Ba2SrZr2SnO9 [P3m1] | rigid-ion Morse (force field) | volume per atom 14.4 Å³/atom
Ga3P2As [P3m1, no. 156] | WC | volume per atom 21.4 Å³/atom
InAl2P2As [Imm2, no. 44] | DFT (PBEsol) | volume per atom 22.8 Å³/atom
Ba2Se3S [Pc, no. 7] | DFT (r2SCAN) | volume per atom 32.8 Å³/atom
ScSi2NbO8 [I-4m2] | DFT (PBEsol) | volume per atom 10.4 Å³/atom
Zn5HgS4Se2 [Cm] | PET-OMAD-S (machine-learned potential) | volume per atom 21.1 Å³/atom
Al2GaB3N3As3 [P-62m, no. 189] | PBEsol+D3(BJ) | volume per atom 14.8 Å³/atom
Sn2GeSi5 [Pm, no. 6] | DFT (r2SCAN) | volume per atom 23.8 Å³/atom